First-principles data

an isolated pair of neutral F and V atoms, lowest electronic state found, classical scattering by the repulsive part of the potential, by centre-of-mass energy by scalar-relativistic CCSD(T) (remark: not checked against measurements; less sure, as one determinant describes the pair poorly) -> diffusion cross section at 3000 eV 0.260 Å²